Simulation summary

compound & case & functional & remark & segregation energy from a substitutional site in bulk IrAl (negative if bound) (mean per antisite atom) [eV] \\
\hline
substitutional Al on the Ir site at the 52.2° Σ75 (3 -4 0)/(2 -11 10) asymmetric grain boundary in CsCl-type IrAl & energetically preferred among the arrangements tried, N_antisite/A = 2.98 nm⁻² & RPBE & not checked against measurements; a lower structure may exist & -2.23 \\